First-principles data

According to r2SCAN+rVV10 with HSE06 band edges, KMgF3(100) on a tetragonal BaTiO3(100) substrate has a barrier height for holes going from KMgF3 to BaTiO3 of -3.98 eV and a barrier height for electrons going from BaTiO3 to KMgF3 of 2.54 eV. According to r2SCAN+rVV10 with HSE06 band edges, GaAs(100) on a hexagonal CuAlO2(10-10) substrate has a barrier height for holes going from GaAs to CuAlO2 of 1.94 eV and a barrier height for electrons going from CuAlO2 to GaAs of -0.26 eV. Experimentally, the interface of Ga0.5In0.5P with GaAs has a conduction band offset of 221 meV (Ga0.5In0.5P's edge is the higher, film, lattice-matched, from well depth fitted to low-temperature absorption spectrum, infrared intersubband absorption). Experimentally, the interface of In0.5Ga0.5P with GaAs has a valence band offset of 0.24 eV (in size, capacitance profiling). According to r2SCAN+rVV10 with dielectric-dependent hybrid r2SCAN band edges, P-4m2 InGaP2(001) [zincblende (100)] on F-43m GaAs(100), fit 2 (remark: not checked against measurements) has a barrier height for holes going from InGaP2 to GaAs of -0.37 eV and a barrier height for electrons going from GaAs to InGaP2 of 0.17 eV. According to r2SCAN+rVV10 with HSE06 band edges, AlSb(100) on a CuAlTe2(001) substrate, coincidence cell 4 (remark: not checked against measurements) has a barrier height for holes going from AlSb to CuAlTe2 of -0.05 eV and a barrier height for electrons going from CuAlTe2 to AlSb of -0.61 eV.